According to PBEsol ΔSCF on r2SCAN+rVV10 geometries, a surface Al atom (bonded to 3 O, and to Cl of the adsorbate; 0.3 Å above the adsorbate-free surface's top heavy atom; one of 3 alike) beside intact adsorbed TaCl5 on bare α-Al2O3(0001) (coverage 0.73 per nm²) (remark: its lab check passed, but had no case like this) has an Al 2p3/2 CLS relative to the substrate component of 0.27 eV.

At the r2SCAN (VASP) level, Ru on Sc's site at the antiphase boundary on (111) in Al3Sc in Pm-3m (with a shift of 1/2[1-10]) shows a Bader charge of Ru at the site nearest the fault plane of -2.8 e, a minimum Ru–Al separation for the site nearest the fault plane of 2.556 Å, an off-center displacement of Ru at the site closest to the fault plane of 0.26 Å, a Bader charge on Ru in the bulk-like region far from the fault of -2.8 e, a shortest Ru–Al bond length far from the fault of 2.517 Å and an off-center displacement of Ru far from the fault of 0.48 Å.

At the HSE06 on r2SCAN geometries level, a Zn atom (bonded to 4 O at 1.95 to 2.08 Å) in amorphous phase of In-Ga-Zn-O with 1:1:4 cation stoichiometry (sample 4, generated by quenching, no defect introduced) (remark: such values missed their lab check; a learned potential made the glass) shows a ⁶⁷Zn quadrupole coupling constant (C_Q) of 17.2 MHz.

At the DD-PBE0 on HSE06 geometries level, antisite gallium on the zinc sublattice complexed with an indium-site vacancy (Ga_Zn–V_In) in InGaZnO4 (IGZO) in P2/m (Ga and Zn ordered in rows, charge -1, spin 1/2, on the In site with 6 O at a mean 2.19 Å, about Cs symmetry, nucleus: O with 1 Zn at 2.02 Å and 2 In at 2.22 to 2.23 Å, with the most spin) shows an isotropic part of the ¹⁷O hyperfine tensor of -50.6 MHz, a ¹⁷O anisotropic hfi parameter (A∥ − a)/2 of -133 MHz, a ¹⁷O nuclear quadrupole coupling e²Qq/h of -14.6 MHz and an atomic spin population (Voronoi partitioning) of 0.927 electrons.

According to HSE06 ΔSCF, a Si atom (bonded to 2 O at 1.65 Å and 2 Si at 2.31 to 2.37 Å; 0.6 Å into the amorphous SiO2 from the interface) in a stack of structural model 3 of SiO2 on (001)-oriented Si (remark: atoms' shifts narrowly missed their lab check; one small model of the interface; the frozen core made Si's shifts 12% too large in test molecules; includes this model's interface dipole) has an E_B − ⟨E_B⟩ for Si 2p (average taken inside the Si layer) of 1.82 eV.

At the HSE06 on r2SCAN geometries level, an O atom (bonded to 1 Ga and 2 Zn; 1.86 Å from the defect) at interstitial H (charge +1; as a hydroxyl; nearest metals Ga at 2.3 Å, Zn at 2.6 Å, Ga at 2.7 Å, Zn at 2.9 Å and Zn at 3.1 Å) in amorphous ternary oxide containing gallium and zinc in a mole ratio of 1 to 5 (remark: such values missed their lab check; a learned potential made the glass; the sign means little, as η is near 1) shows a NQCC C_Q for ¹⁷O of 3.68 MHz.

At the PBEsol on HSE06 geometries level, a vacancy of O next to a vacancy of O in HfSiO4 in I41/amd (charge -3, spin 1/2, about C1 symmetry, nucleus: Hf with 6 O at 2.11 to 2.68 Å and 1 Hf at 3.06 Å, 3.06 Å from the atom with the most spin) shows an atomic spin population (Voronoi partitioning) of 0.197 electrons.

According to r2SCAN+rVV10, the etch step HCl(g) → Cl (on 3 Re) + H (on 3 Re) (HCl breaking its H-Cl bond) on Re (0001) surface, no adsorbates (cell area 1.05 nm²) (remark: not checked against measurements) has an adsorption energy of the reactant in the initial state, negative when bound of -0.40 eV and a reaction energy relative to the separated reactants of -2.58 eV.

At the r2SCAN+rVV10 level, the reaction BuCHCH2 → C6H11* + H* (by C-H scission; BuCHCH2 = 1-hexene) on bare Ru(0001) slab (supercell area of 1.01 nm²) (remark: not checked against measurements) shows a reaction energy to the adsorbed products, relative to the separated reactants of -2.54 eV.

At the one-shot HSE06 on r2SCAN+rVV10 orbitals and geometries level, a free-standing (0001) film of 5 cation layers cut from layered hexagonal (P63/mmc) ZnO (indexed on a 3.4 × 3.4 × 4.4 Å cell, bare) (remark: not checked against measurements) shows a surface energy γ (mean of both faces) of 0.38 J/m^2, an excess energy over wurtzite bulk (P63mc) of 225.5 meV per cation and an energy of the crystal that it was cut from relative to the bulk wurtzite (P63mc) phase of 130.2 meV per cation.

According to r2SCAN+rVV10, an isolated Co atom adsorbed at the B-type ledge of Al(111) (triangular microfacet geometry) (remark: the adatom is metastable, as it's lower once it enters or rearranges the surface) has a step attachment energy at the ascending step edge, relative to the terrace (negative if bound to the step) of -1.189 eV.

At the ωB97M-V//ωB97X-D3(BJ) level, the gas-phase dissociation BaMe2⁺ → BaMe⁺ + CH3 (remark: not checked against measurements) shows an energy of dissociation at 0 K of 0.40 eV.

According to PBEsol on rescaled r2SCAN geometries, a freestanding (001) thin film (t = 1.83 nm) of TiAl (titanium aluminide) in P4/mmm (indices of the four-atom cell, 9 atomic layers, both faces Al-terminated, 300 K, current along [1-10]) (remark: not checked against measurements) has a width-normalised Sharvin conductance G_Sh/W of 16.7 G₀/nm, a ballistic conductance per unit area of 0.711 ×10¹⁵ S/m², a conductance per unit cross section relative to bulk in the ballistic limit of 0.801 and a conductivity normalised by its bulk value at the same constant τ of 0.689.

According to LAK on r2SCAN geometries, B-doped Si3Ge (P-4m2, 1.5×10²¹ cm⁻³, 12.5% of Ge sites substituted) (ordered-alloy model without spin-orbit coupling, periodic arrangement of neutral dopant atoms, undoped bulk r2SCAN cell dimensions) (remark: the same calculation in HSE06 missed its lab check) has a computed energy gap change due to doping, between the band edges of host character of 0.006 eV.

According to optB88-vdW on rev-vdW-DF2 geometries, an ordered monolayer of the amine C10H6F17N (R-NH2 → RNH2*, R = 1H,1H,2H,2H-perfluorodecyl) on unmodified molybdenum (110) (surface density 3.58 molecules per nm², 1 in each cell) (remark: not checked against measurements; noisy by about 0.05 eV) has a bare-substrate work function of 4.85 eV.

According to scalar-relativistic ωB97M-V, an isolated neutral B–Tl atom pair (lowest electronic state found, head-on collision, vs. center-of-mass energy) (remark: not checked against measurements; lacks spin-orbit coupling, which matters here) has a classical turning point at 1 eV of 1.714 Å, a classical turning point at 3 eV of 1.590 Å, a classical turning point at 10 eV of 1.375 Å, a classical turning point at 30 eV of 1.132 Å and a classical turning point at 100 eV of 0.865 Å.

At the ωB97M-V//r2SCAN+rVV10 with a CCSD(T) cluster correction level, the etch step (*O)2Si(OH)2 + HF(g) → (*O)2SiF(OH) + H2O(g) (HF replacing OH) on hydroxylated α-quartz SiO2(0001) with 9.7 geminal silanols per nm² (cell area 1.44 nm²) (remark: r2SCAN+rVV10 missed its lab check on barriers) shows an energy barrier from the adsorbed state of 1.25 eV, a transition-state energy relative to the separated reactants of 0.80 eV and an E_a,rev (from the adsorbed products) of 1.28 eV.

At the transition-state theory on r2SCAN+rVV10 level, the reaction AlMe2(OiPr) → AlMe(OiPr)* + Me* (AlMe2(OiPr) = isopropoxodimethylaluminium) on bare Cu(111) slab (supercell area 0.88 nm², p_gas = 10 Pa) (remark: this method missed its lab check on sticking probabilities) shows a log₁₀ of the Arrhenius prefactor for the surface reaction starting from the adsorbed state, in s⁻¹, at 250 °C of 12.6 and a log10 of the first-order rate constant for reaction of the adsorbed species, in s⁻¹, at 250 °C of 9.5.

According to r2SCAN meta-GGA, an adatom of ruthenium on the Ru–Si-terminated (211) facet of RuSi in the CsCl structure (ideal bulk-truncated surface) (remark: this method missed its lab check on pure metals' adatoms; its lowest form is Ru on Si's site plus Si adatom; may include the magnetism of the slab's underside; uses lower magnetic states in which it wasn't relaxed; this ideal face wouldn't be stable in equilibrium) has a migration barrier parallel to [01-1] of 1.86 eV, an activation energy for diffusion along [01-1] (formation + migration), stoichiometric crystal at 300 °C of 3.93 eV and a migration energy in the [01-1] direction referenced to the lowest metastable state on the path of 1.68 eV.

At the DFT-LDA level, wurtzite AlN co-doped with Zn (16.7% of cation sites) and Si (16.7% of cation sites) ((0001) layer biaxially strained by -3%, one Al32Zn8Si8N48 quasirandom cell, no configurational averaging) (remark: the same calculation in r2SCAN+rVV10 missed its lab check) shows a kt² of 1.9 %.

According to transition-state theory on r2SCAN+rVV10 (no better than guessing on published processes), the initial uptake of dichlorobis(cyclopentadienyl)hafnium after the inhibitor acetic acid (100 Pa; a full layer wherever it stays) on bare W(110) vs. amorphous Si3N4 (4.3 nm⁻² NH2, 4.3 nm⁻² NH) (gas-phase precursor at a pressure of 10 Pa) (remark: this method missed its lab check on sticking probabilities; first steps on ideal surfaces, not a film's selectivity; one patch of a glass that a learned potential made; the limits are for a further step that takes 1 s or no time; the reference surface relaxed to a lower form; the slab has a lower form; this approach missed its lab check on selectivity; uptake on Si3N4 is rough; uptake on W(110) may be too low) has a lower limit of the common logarithm of the W(110)-to-Si3N4 uptake-rate ratio at 150 °C of -37.5, a lower limit of the common logarithm of the W(110)-to-Si3N4 uptake-rate ratio at 250 °C of -30.2, a lower limit of the common logarithm of the W(110)-to-Si3N4 uptake-rate ratio at 350 °C of -25.3, an upper limit of log10(R_W(110)/R_Si3N4) for uptake at 150 °C of -24.5, an upper limit of log10(R_W(110)/R_Si3N4) for uptake at 250 °C of -19.7 and an upper limit of log10(R_W(110)/R_Si3N4) for uptake at 350 °C of -16.4.

According to r2SCAN-D4//ωB97X-D3(BJ), the gas-phase ion-pair process e⁻ + Mo(PF3)2 → Mo(PF3)⁺ + PF3⁻ + e⁻ (remark: not checked against measurements; a ground state's spin is unsure) has a minimum energy thermochemically required for the reaction at 0 K of 8.14 eV.

At the HSE06 on r2SCAN+rVV10 geometries level, Be-substituted polar orthorhombic Hf0.5Zr0.5O2 with Be on 9.38% of cation sites and 4.69% of the O sites vacant to compensate it (fully relaxed, single Zr15Hf14Be3O61 SQS) (remark: not checked against measurements) shows a computed band gap (counting any defect levels) of 5.46 eV.

According to HSE06 on r2SCAN geometries, an H atom (of a hydroxyl; nearest O at 0.998 and 1.63 Å; its O has Zn at 2.15 Å (which has 5 O), Zn at 2.20 Å (5 O), In at 2.25 Å (5 O), In at 2.61 Å (6 O)) at interstitial H (charge -1; as a hydroxyl; nearest metals Zn at 2.3 Å, Zn at 2.3 Å, Zn at 2.5 Å, In at 2.6 Å and Ga at 2.7 Å) in amorphous phase of In-Ga-Zn-O with 5:1:6 cation stoichiometry (remark: such values missed their lab check, which had only other elements; a learned potential made the glass; it may ionize in a larger cell; metals trap two of the electrons, and in HSE06 such forms are almost never as stable as charge +1; includes a lasting rearrangement of the glass) has a ²H NMR quadrupolar coupling parameter C_Q of 0.200 MHz and an EFG asymmetry parameter η of 0.07.